Computed values

Q: What does r²SCAN+rVV10 give for an SnS-type monolayer of SnTe (at +2% biaxial strain, in a form that is relaxed from a start with the two planes slid opposite ways, and the metals close together between the chalcogens, on the polar form's lattice) (remark: not checked against measurements)?
A: The relative energy E_rel with the polar configuration as reference is 161.69 meV per 4-atom cell.